Simulation summary

We ran hybrid DFT (HSE06) on P_N in Au1 Ba2 N1 in R-3m (1 in every 13 substituted) and found that its lattice constant a is 4.110 Å, its lattice constant c is 23.96 Å, its mean distance from the doped site to its 6 nearest neighbours is 3.085 Å and its change in volume per atom is 2.095 %.